Computed values

1. tetragonal Nb3Si2 (P4/mbm), Ga_Nb (4-fold site), sublattice concentration 1/18: r²SCAN+SOC ΔE_sub 1.18 eV
2. monoclinic LaCuS2 (P2_1/c), Se_S (3-fold site), sublattice concentration 1/16: PBEsol ΔE_sub 0.32 eV
3. hexagonal Sb2Te (P-3m1), Nb_Sb (site 3 of 3), sublattice concentration 1/24: MACE-MPA-0 (machine-learned potential) (remark: doubtful: it includes the strain energy of another functional's geometry) ΔE_sub 1.65 eV
4. hexagonal Ru2B3 (P6_3/mmc), Nb_Ru, sublattice concentration 1/16: PBEsol ΔE_sub 0.42 eV
5. trigonal SnSiGe2 (P3m1), Sb_Sn (site 1 of 4), sublattice concentration 1/12: PBEsol ΔE_sub 0.60 eV
6. Hf2Ru6B (Fm-3m), Cl substituting for B, 1 in 4: vdW-DF2 (remark: doubtful) ΔE_sub 2.82 eV
7. GeAsSe, Te_As in a sheet, sublattice concentration 1/12: LDA (remark: doubtful: it includes the strain energy of another functional's geometry) ΔE_sub 0.52 eV
8. hexagonal La3CuSiS7 (P6_3), O_S (site 2 of 3), sublattice concentration 1/14: HSE06 (remark: doubtful: it includes the strain energy of another functional's geometry) ΔE_sub -0.88 eV